At the HSE06 level, RbK2Nb3O9 (P3m1) shows a mean atomic volume of 13.2 Å3/atom.
At the vdW-DF2 level, Sc replacing Zr in Cu1 Ge1 Zr1 (Pnma, #62) (substitution level 1/8) (remark: doubtful: it includes the strain energy of another functional's geometry) shows a substitution energy of -0.30 eV.
According to PET-MAD-S 1.6+D3(BJ) (machine-learned potential), Ag1 Ca4 Cu3 F4 Te4 (I-42m, #121) has a mean atomic volume of 19.1 Å3/atom.
At the r2SCAN level, Zn replacing Ag in Ag2 Ge1 Hg1 Se2 Te2 (C2, #5) (substitution level 1/8) shows a unit-cell edge length a of 13.49 Å, a lattice parameter b of 6.222 Å, a c-axis length of 6.194 Å, an average bond length at the dopant site (4 nearest neighbors) of 2.579 Å and a relative change in volume per atom of 0.051 %.